DFT results

Within hybrid DFT (HSE06), delafossite AgScO2 is found to have a calculated minimum direct band gap of 4.15 eV. Within hybrid DFT (HSE06), wurtzite ZnS (P63mc, #186) is found to have a calculated minimum direct band gap of 3.44 eV. As measured, it has a band gap of 3.91 eV (2H, 2 K, gap at Gamma). Within DFT (r2SCAN), cubic perovskite RbHgF3 is found to have a calculated minimum direct band gap of 3.74 eV. AlTaO4 (Cmmm, #65) was studied in hybrid DFT (HSE06), where its calculated minimum direct band gap equals 3.49 eV. Pb2ScTaO6 (R3) was studied in hybrid DFT (HSE06), where its calculated minimum direct band gap equals 4.13 eV, its ρ equals 8.95 g/cm³ and its decomposition energy ΔE_d (compound minus competing phases) equals 24 meV atom⁻¹. RbCl (Pm-3m, #221) was studied in hybrid DFT (HSE06), where its calculated minimum direct band gap equals 6.59 eV. Measurements on RbCl (Fm-3m) find a band gap of 8.3 eV. Within hybrid DFT (HSE06), CaZrV2O8 (I-4m2, #119) is found to have a calculated minimum direct band gap of 3.98 eV. Within hybrid DFT (HSE06), SrCd2Br6 (P-31m, #162) is found to have a calculated minimum direct band gap of 4.22 eV. Sb2S3 (P-3m1, #164) was studied in DFT-PBE, where its calculated minimum direct band gap equals 0.84 eV. In the lab, Sb2S3 (Pnma) shows a smallest direct gap of 1.72 eV (single crystal, optical absorption). Within hybrid DFT (HSE06), CaBiHgO3 (P-3m1, #164) is found to have a calculated minimum direct band gap of 0.62 eV. Ca2BiVO6 (Cmc21, #36) was studied in hybrid DFT (HSE06), where its calculated minimum direct band gap equals 4.21 eV. Within r2SCAN+D4, AlOBr (Pmmn, #59) is found to have a calculated minimum direct band gap of 5.36 eV.